Crystal; Space group; Case; Functional; Result
diantimony tritelluride; -; primary Te recoil, tetradymite structure, PKA bonded to 3 Sb, 140-atom supercell at 0 K, r2SCAN+rVV10 lattice, recoil along [0.09 0.91 -1 0.08], 16° from the nearest bond direction, impact parameter 0.8 Å with the Sb atom 2.9 Å ahead; r2SCAN molecular dynamics; "maximum excursion d_max of the primary knock-on atom (PKA) following a recoil of 6.91 eV 1.20 angstrom; maximum excursion d_max of the primary knock-on atom (PKA) following a recoil of 11.9 eV 1.74 angstrom; maximum excursion d_max of the primary knock-on atom (PKA) following a recoil of 14.3 eV 2.20 angstrom; maximum excursion d_max of the primary knock-on atom (PKA) following a recoil of 15.7 eV 2.58 angstrom; maximum excursion d_max of the primary knock-on atom (PKA) following a recoil of 17.2 eV 2.86 angstrom"
aluminium arsenide; F-43m; primary As recoil, struck atom bonded to 4 Al, 144 atoms per cell, 0 K, momentum transfer along [-0.2 -1 -0.57], 29° off the direction to a bonded atom, Al lying 2.1 Å downrange at a lateral offset of 1.2 Å; r2SCAN molecular dynamics; "maximum excursion d_max of the primary knock-on atom (PKA) following a recoil of 20.6 eV 3.99 angstrom; maximum excursion d_max of the primary knock-on atom (PKA) following a recoil of 24.8 eV 5.08 angstrom; maximum excursion d_max of the primary knock-on atom (PKA) following a recoil of 27.1 eV 5.31 angstrom; maximum excursion d_max of the primary knock-on atom (PKA) following a recoil of 29.7 eV 6.37 angstrom"
GaSb; F-43m; recoiling Ga atom, bonded to 4 Sb, 144-atom cell at 0 K, kicked about 3° off [100], 53° from pointing at a bonded neighbour, on a line that passes 2.0 Å from the Sb atom 4.7 Å ahead; r2SCAN molecular dynamics; "maximum excursion d_max of the primary knock-on atom (PKA) following a recoil of 6.91 eV 3.09 angstrom; maximum excursion d_max of the primary knock-on atom (PKA) following a recoil of 8.29 eV 3.54 angstrom; maximum excursion d_max of the primary knock-on atom (PKA) following a recoil of 9.95 eV 3.93 angstrom; maximum excursion d_max of the primary knock-on atom (PKA) following a recoil of 11.9 eV 4.28 angstrom; maximum excursion d_max of the primary knock-on atom (PKA) following a recoil of 13.1 eV 5.19 angstrom; maximum excursion d_max of the primary knock-on atom (PKA) following a recoil of 14.3 eV 6.49 angstrom"